DFT results

Sr2MnOS3 (space group Cmc21)
functional: DFT-r2SCAN
volume: 23.6 Å³/atom

MgCo2O3 (space group No. 12)
functional: r2SCAN+U
volume: 9.6 Å³/atom

Nb5N2 (space group C2/c)
functional: DFT-r2SCAN
volume: 14.3 Å³/atom

MgScSbO5 (space group No. 36)
functional: DFT-r2SCAN
volume: 12.7 Å³/atom